Calculated properties

Q: What does r2SCAN+U give for zinc cobalt palladium oxide (ZnCoPdO4) in Imma, No. 74?
A: The spacing between the uppermost valence band and the next one of like spin is 0.12 eV.

Task: estimate the r2SCAN+U+rVV10 result for K3SrMn2Cl9 in P-3m1.
Answer: spacing between the uppermost valence band and the next one of like spin 0.00 eV

Q: What does r2SCAN+rVV10 give for Cl4 F1 Pu1 in I4/m, No. 87?
A: The spacing between the uppermost valence band and the next one of like spin is 0.02 eV.

Task: estimate the r2SCAN+U result for Ca1 Mn3 O24 Sr7 Ti5 in Cm, No. 8.
Answer: spacing between the uppermost valence band and the next one of like spin 0.00 eV